Simulation summary

Q: What does r2SCAN give for YZrCo4 (space group F-43m)?
A: The volume-normalized absorption cross section of a small nanosphere in water (400–700 nm) is 11 μm²/μm³ and the volume-normalized absorption cross section of a small nanosphere in water (700–1350 nm) is 3.4 μm²/μm³.

Task: estimate the r2SCAN result for ordered RhGa₀.₅Al₀.₅ (space group No. 225).
Answer: volume-normalized absorption cross section of a small nanosphere in water (400–700 nm) 16 μm²/μm³ and volume-normalized absorption cross section of a small nanosphere in water (700–1350 nm) 7.6 μm²/μm³

Task: estimate the r2SCAN result for Fe₅Ni₂Pt (space group No. 139).
Answer: volume-normalized absorption cross section of a small nanosphere in water (400–700 nm) 14 μm²/μm³ and volume-normalized absorption cross section of a small nanosphere in water (700–1350 nm) 5.0 μm²/μm³

Q: What does r2SCAN give for La2MgIr4Ge3 (space group P-4m2)?
A: The volume-normalized absorption cross section of a small nanosphere in water (400–700 nm) is 14 μm²/μm³ and the volume-normalized absorption cross section of a small nanosphere in water (700–1350 nm) is 5.8 μm²/μm³.

Task: estimate the r2SCAN result for Mg₅WRh₆ (space group No. 71).
Answer: volume-normalized absorption cross section of a small nanosphere in water (400–700 nm) 13 μm²/μm³ and volume-normalized absorption cross section of a small nanosphere in water (700–1350 nm) 5.2 μm²/μm³

Task: estimate the r2SCAN result for ordered RuGa₀.₅Al₀.₅ (space group No. 123).
Answer: volume-normalized absorption cross section of a small nanosphere in water (400–700 nm) 24 μm²/μm³ and volume-normalized absorption cross section of a small nanosphere in water (700–1350 nm) 3.8 μm²/μm³

Task: estimate the r2SCAN result for Ba₈RhPdPt₂ (space group No. 65).
Answer: volume-normalized absorption cross section of a small nanosphere in water (400–700 nm) 29 μm²/μm³ and volume-normalized absorption cross section of a small nanosphere in water (700–1350 nm) 7.4 μm²/μm³

Q: What does r2SCAN+rVV10 give for Sr₄Rh₂CuZn (space group No. 187)?
A: The volume-normalized absorption cross section of a small nanosphere in water (400–700 nm) is 27 μm²/μm³ and the volume-normalized absorption cross section of a small nanosphere in water (700–1350 nm) is 11 μm²/μm³.